DFT results

In2PAs (P-4m2), neutral vacant P site (VP), cell size N_atoms = 32 by PBEsol => average nearest-neighbor outward relaxation at the defect site -0.259 Å, maximum host-atom displacement 0.280 Å
lanthanum monoiodide (LaI) (P6_3/mmc), (11-20) surface, 8.0 Å thick by PBE => surface energy 0.55 J m⁻²
zinc silicon nitride (ZnSiN2) (P3m1), neutral vacant Zn site (VZn), -0.75% biaxial epitaxial strain on (0001) (ordered-phase indexing), 36-atom simulation cell by LDA (remark: doubtful) => net spin magnetization integrated over the cell 0.187 μ_B, maximum site-projected spin moment 0.057 μ_B
NbWTe4 (P-6m2) by LDA => DOS within ~0.4 eV of EF 0.475 states/eV per atom
MgO (Fm-3m), Cl substituting for O, 1 in 16 by HSE06 (remark: doubtful: the moment doesn't fit the electron count, so bands are partly filled on this k-mesh) => calculated largest energy gap near the Fermi level 5.395 eV, calculated HOMO-LUMO gap 0.000 eV, net spin magnetization integrated over the cell 0.750 μ_B, maximum site-projected spin moment 0.015 μ_B; vs measured: undoped MgO (rock salt, Fm-3m): band gap 7.7 eV
cesium monoxide (Cs2O) (R-3m), (11-20) surface, 6.4 Å thick by HSE06@PBE => ionization potential 3.30 eV
ZrSnSe4 (P2/m), Sn-site Sb (SbSn), (100) biaxial strain ε = -3% ({0001} in hexagonal indices), substitution fraction 1/4 by PBE+D3(BJ) => substitution energy E_sub 0.39 eV
Na2PtH4 (I4/mmm) by r2SCAN => me* 0.56 m₀
4H-SnS2 (P63mc), sheet, 1 layer by CHGNet 0.3.0+D3(BJ) (machine-learned potential) => energy of cleavage 0.36 J m⁻²
zirconium silicon telluride (ZrSiTe) (P4/nmm), neutral Te self-interstitial (Te(i)), 24-atom supercell, elemental reference states by PBEsol => defect formation enthalpy ΔHf 4.11 eV
Si3C5 (P3m1) by MACE-MPA-0 (machine-learned potential) => mixing energy relative to C and Si in the P63/mmc structure 253.7 meV/atom
beta-cristobalite silicon dioxide(1 1 0) surface (I-42d), 10.6 Å thick by r2SCAN+D4 (remark: doubtful: it includes the strain energy of another functional's geometry) => surface energy 2.26 J m⁻²; vs measured: SiO2 (phase not stated): mean surface energy 0.287 J/m² (surface free energy in vacuo)